Computed values

Calculations on Zn-site Mn (Mn_Zn) in Zn2GaPN4 (I-4) (site 2a at 0 0 0, in equilibrium with the phases into which the crystal would decompose) with r²SCAN with HSE06 band edges yield a formation energy with Fermi level in mid gap of 0.48 eV.

With r²SCAN with HSE06 band edges, we obtain for Sn-site Sb (Sb_Sn) in tin(II) oxysulfate (P-421c) (site 8e at 0.01 0.16 0.13, in the growth that favours it most) (remark: further charges may be stable) a formation energy with Fermi level in mid gap of 0.30 eV.

Calculations on a vacancy on the Nb sublattice (V_Nb) in monoclinic aluminum niobate (in the growth that favours it most) with r²SCAN with HSE06 band edges yield a formation energy with Fermi level in mid gap of 6.37 eV.

Calculations on a Ca interstitial (Ca_i) in Ca4Nb2O9 (P21/c) (in the growth that favours it most) with r²SCAN with HSE06 band edges (remark: further charges may be stable) yield a formation energy with Fermi level in mid gap of 1.08 eV.

Calculations on Fe on Hf's site in Bi6HfO8(PO4)2 (C2) (in the growth that favours it most) with r²SCAN with HSE06 band edges (remark: further charges may be stable) yield a formation energy with Fermi level in mid gap of -0.21 eV.

With r²SCAN with HSE06 band edges, we obtain for Mn on Pb's site in Pb5O4(SO4) (P21/c) (site 4e at 0.38 0.06 0.62, in the growth that favours it most) (remark: further charges may be stable) a formation energy with Fermi level in mid gap of 1.07 eV.

With r²SCAN with HSE06 band edges, we obtain for Zr-site Nb (Nb_Zr) in NZP-type SrZr4(PO4)6 (site 6c at 0 0 0.36, in the growth that favours it most) a formation energy with Fermi level in mid gap of -0.43 eV.

With r²SCAN+rVV10 with HSE06 band edges, we obtain for Mg-site Mn (Mn_Mg) in magnesium chloride diammoniate (C2/m) (in equilibrium with the phases into which the crystal would decompose) (remark: The perfect crystal gains by a distortion that a defect or a carrier set off in another calculation, so it is probably unstable at 0 K, and these numbers are for the undistorted form) a formation energy with Fermi level in mid gap of 0.12 eV.